Simulation summary

With r2SCAN, we obtain for Ge in Si(001) at −1% strain under Te at Δμ = −0.65 eV a surface energy per unit area of 0.805 J/m², an avg. surface stress of -1.35 N/m, a distance in chemical potential to a phase boundary of 0.59 eV and a segregation energy E_seg of -0.00676 eV.